First-principles data

GaInO4Zn [No. 160], Zr atom occupying a Ga lattice site (Zr(Ga)), ordered approximant, 1e20 defects/cc, each with charge +1, excl. free-carrier scattering, directional avg. / HSE06 (partly with r²SCAN force constants) + T-matrix and Boltzmann transport (remark: the same calculation in r2SCAN missed its lab check on dopants that give free carriers; the defect's scattering is probably a little low; the real, disordered material conducts heat much less well) / κ_lat at 300 K with the defect modeled as a pure force-constant perturbation: 24.4 W/m-K